First-principles data

Q: What does PET-OMat-S (machine-learned potential) give for the Pd<sub>2</sub>LiBi (110) surface (space group P4/mmm, No. 123) (4.8 Å thick)?
A: The surface energy is 0.37 J/m².